Simulation summary

At the PBEsol level, WCo3AlCu (space group I4/mmm) shows a calculated band gap of 0.00 eV.